Simulation summary

AgSn2InTe4 in P2/m / HSE06 hybrid DFT / theoretical electronic band gap: 0.00 eV
strontium hafnate in Cmcm, #63, -2% axial strain in the [100] direction / HSE06 hybrid DFT / theoretical electronic band gap: 4.91 eV [experiment: unstrained SrHfO3 (cubic perovskite, Pm-3m): band gap 6.1 eV]
C10H7P3 in P-1, #2 / B3LYP / theoretical electronic band gap: 2.82 eV
Ti2Co3NiSiGe3 in P1, +2% uniaxial strain along [100], other dimensions held / HSE06 hybrid DFT / theoretical electronic band gap: 0.00 eV
Al4 Ga1 N8 Sc3 in Cm, #8, +2% biaxial strain parallel to (010) / GW (G0W0@r2SCAN) / theoretical electronic band gap: 4.20 eV
tetragonal zircon BVO, -2.4% biaxial strain parallel to (001) / PBE0 / theoretical electronic band gap: 4.18 eV
At1 I3 Si1 in Pmn2_1, #31, under 2 GPa pressure / HSE06+D3 / theoretical electronic band gap: 2.66 eV
ZrAuSn in P-6m2 / DFT (PBEsol) / theoretical electronic band gap: 0.00 eV
Ag6 As1 O8 P1 in R3, #146, -3% biaxial strain parallel to (10-10) / HSE06 hybrid DFT / theoretical electronic band gap: 1.61 eV
Y2InGaC2O2 in P3m1 / HSE06 hybrid DFT / theoretical electronic band gap: 2.28 eV
UAs2O6 in P-3m1 / r2SCAN meta-GGA / theoretical electronic band gap: 1.68 eV
F6 In1 Ni1 in R-3, #148, ↑↓↑↓ spin stacking of (10-10) planes / HSE06 hybrid DFT / theoretical electronic band gap: 2.77 eV
Hf1 Si1 Zr1 in I4/mmm, #139, constrained to the ZrTiSi lattice / WC / theoretical electronic band gap: 0.00 eV
Cd1 Mo1 O6 Te1 in P2_12_12, #18, constrained to the CoTeMoO6 lattice / HSE06 hybrid DFT / theoretical electronic band gap: 4.02 eV [experiment: unstrained Cd1 Mo1 O6 Te1 (tetragonal, P-421m): band gap 3.59 eV]
Al1 Cu1 Pt1 Ti1 in F-43m, #216 / HSE06 hybrid DFT / theoretical electronic band gap: 0.00 eV
VSnS3Se in Ima2, +1% biaxial strain in the (001) plane / r2SCAN meta-GGA / theoretical electronic band gap: 0.00 eV